Computed values

formula & symmetry & system & functional & remark & result \\
\hline
orthorhombic Sc$_4$As$_3$Te & Cmmm & - & r2SCAN & - & electron-phonon coupling constant λ 0.175; electrons' mean free path at 300 K 13.14 nm \\
tetragonal CdIn$_2$O$_4$ & P$\bar{4}$2m & - & B3LYP & - & calculated band gap 2.35 eV \\
monoclinic CaLaAgSe$_3$ & P2$_1$/m & - & PBEsol & without LO-TO splitting & highest zone-center phonon 215 cm-1 \\
trigonal SrLaIr$_2$P$_2$ & P$\bar{3}$m1 & - & PBEsol & - & lowest optical phonon at the zone centre (negative if imaginary) 59.73 cm⁻¹ \\
rhombohedral Y$_2$Co$_3$Al & R$\bar{3}$m & - & TPSS & doubtful: it includes the strain energy of another functional's geometry & formation energy -0.26 eV/atom \\
tetragonal Ti$_8$CuAgZn$_2$ & I4/mmm & - & HSE03 & - & calculated band gap 0.00 eV \\
tetragonal Nb$_2$Ag & P4/nmm & - & r2SCAN & - & density 9.132 g/cm³; mean distance to the nearest neighbour 2.832 Å; lattice constant a 3.355 Å; lattice constant c 9.488 Å; mean distance from the Ag site to its 14 nearest neighbours 3.031 Å \\
orthorhombic InTaO$_4$ & Cmmm & [100] axis strained uniaxially by -1% & r2SCAN & - & longest distance from Ta to its first shell of neighbours 2.026 Å; mean transverse strain 0.172 % \\